AM05 run on Au12AgZn3 (#123), Au_i[0] center, periodic cell with 32 atoms (remark: doubtful) finished: D(E) averaged from about 0.4 eV below to about 0.4 eV above E_F = 0.259 states/eV per atom
DFT-HSE06 run on Ru2CoNi2Al5 (#99), V_Ni[0] center (14-fold site), periodic cell with 40 atoms finished: D(E) averaged from about 0.4 eV below to about 0.4 eV above E_F = 0.264 states/eV per atom